First-principles data

According to HSE06, thallium(III) selenide [C2/c, No. 15] has a computed direct band gap of 1.29 eV.
According to isotropic Eliashberg theory in PBEsol, titanium(III) oxyfluoride [P4/mmm, No. 123] has an isotropic Eliashberg Tc of 1.9 K.
At the r²SCAN level, ZrVO₃(PO₄) [R3̄, No. 148] shows a D_calc of 3.04 g/cm^3, an energy relative to the most stable decomposition products of -3 meV atom⁻¹ and a cohesive energy per atom of 6.24 eV per atom.
According to GW (G0W0 from r2SCAN), RaIF [P4/nmm, No. 129] has a computed electronic band gap of 6.48 eV.